DFT results

When initially bare Al(100), after adsorbing 3.1 N per nm² (1.27 nm² cell) is calculated with r2SCAN+rVV10 (remark: a rebuilt layer, which a real surface needn't reach; this method missed its lab check on level shifts), the φ is 4.28 eV and the ΔΦ relative to the unmodified surface is -0.14 eV. When the reaction Si-N + HBr → Si-Br + H-N of one molecule with one Si-N bond in a-Si₄O₅N₂ (single representative site, d(Si–N) = 1.73 Å, attacked Si coordination: 2 O + 2 N, leaving N coordination: 3 Si, ∠Si–N–Si = 107° and 129° to the breaking bond) is calculated with r2SCAN+rVV10 (remark: a learned potential made the glass; the attacked bond doesn't fully break), the reaction-energy zero-point correction ΔZPE (free gas and pristine glass as reference) is 0.17 eV. When SiBrCH₃ surface species on a Mo₅Si₃(110) slab with silicon termination is calculated with RPBE//rev-vdW-DF2 (remark: the same calculation in rev-vdW-DF2 missed its lab check), the formation energy w.r.t. CH₄(g) + SiH₄(g) + HBr(g) + H₂(g) is -0.83 eV. We ran r2SCAN+rVV10 on a top Zr atom (originally bonded to 6 F; already out on the surface, 6.4 Å from its lattice site) carrying 2 C2H5 (the surface has 2 F fewer) on fluorinated (-111) surface of monoclinic ZrO₂ with 18.0 F atoms per nm² (reconstructed surface, 1.33 nm² cell) (remark: the surface has many rebuilt forms, and lower ones may exist; the surface is metastable, as it has a lower form) and found that its Bader net atomic charge (NAC) of Zr is 2.44 e, its net Bader charge of all ligands is -0.82 e, its outward atomic displacement of Zr is -1.25 Å, its minimum Zr-surface bond length is 2.10 Å and its number of remaining Zr–surface bonds is 5. We ran RPBE on r2SCAN+rVV10 geometries on Ca adatom on free-standing 1H-MoTe₂ monolayer with a Mo monovacancy (remark: not checked against measurements; a trap on the path costs more to leave; leaving the opening costs more) and found that its cross-layer diffusion barrier starting at the landing site is 0.76 eV. We ran optB88-vdW//rev-vdW-DF2 on the reaction AlH2(Cp)* → AlH2* + (Cp)* on Al-terminated D023-ZrAl3(110) (remark: this method puts whole depositions too far uphill) and found that its energy of reaction with all species adsorbed separately is 0.40 eV. When a free-standing 0.46 nm thick (010) film of RhSi (Pnma) (3 atomic layers) is calculated with r²SCAN (remark: magnetic here, unlike the bulk, perhaps spuriously), the separation of atomic planes 1 and 2 from the top after relaxation is 1.446 Å and the separation of atomic planes 2 and 3 from the top after relaxation is 1.446 Å. When the reaction Sb2(g) → Sb2* (adsorption of a growth species) on clean AlAs(001)-c(4×4)β (cell area 1.28 nm²) is calculated with r2SCAN+rVV10 (remark: a bond of the slab itself opens; includes a rearrangement of the surface; its k-points omit Γ, so the gap may be too wide), the highest occupied state of the adsorbate-covered slab, with respect to vacuum is -4.75 eV and the LUMO of the slab with the adsorbed molecule vs. vacuum is -3.68 eV. When the reaction Cu(hfac)(cod)(g) + Al(CH3)3(g) → Cu(s) + Al(hfac)(CH3)2(g) + cod(g) + CH3(g) (cod: 1,5-cyclooctadiene, hfac: hexafluoroacetylacetonate) is calculated with rev-vdW-DF2 (remark: this method missed its lab check, putting depositions too far uphill), the electronic reaction energy ΔE_r is -0.15 eV, the reaction free energy at 200 °C with each gas at 1 bar is -0.90 eV, the reaction free energy at 300 °C with each gas at 1 bar is -1.04 eV and the reaction free energy at 400 °C with each gas at 1 bar is -1.18 eV. When the reaction O-Hf(NEtMe)3* + O → O-HfO(NEtMe)2* + NEtMe (ligand's substitution by a radical; following O-H* + Hf(NEtMe)4 → O-Hf(NEtMe)3* + HNEtMe; the grafted Hf is bonded to two O of the surface) on hydroxylated monoclinic HfO₂(-111) with 2.3 terminal and 2.3 bridging OH/nm² (1.31 nm² supercell) is calculated with RPBE//r2SCAN+rVV10 (remark: not checked against measurements), the E_rxn (separated products vs. separated reactants) is -3.68 eV and the reaction energy for the lowest-energy site found, between separated reactants and separated products is -3.60 eV. We ran PBEsol + harmonic transition-state theory on rescaled r2SCAN geometries and vibrations on O migration by the interstitial mechanism in TiTaN2 (I41/amd) (on the way O takes a site of N and pushes that atom out, in the slowest direction, within the (001) plane) (remark: not checked against measurements; the real crystal is probably full of vacancies, unlike this ideal one; one saddle of the network is mostly a move of host atoms, with an assumed prefactor; most of the impurity would be trapped at vacancies, so a measured diffusivity would be lower) and found that its log10 diffusivity (m²/s, T = 100 °C) is -28.1, its log10 diffusivity (m²/s, T = 400 °C) is -18.6, its log10 diffusivity (m²/s, T = 800 °C) is -14.3, its Arrhenius activation energy E_a of diffusion at 400 °C is 1.57 eV and its base-10 logarithm of the Arrhenius prefactor for diffusion in m²/s at 400 °C is -6.9. When the dissociation of adsorbed SiFN(CH₃)₂ into adsorbed SiN(CH₃)₂ and F on Ni/Si-terminated NiSi(010) (b < a < c setting) is calculated with rev-vdW-DF2 (remark: this method missed its lab check), the activation energy (E_a) relative to the adsorbed reactant state is 0.97 eV.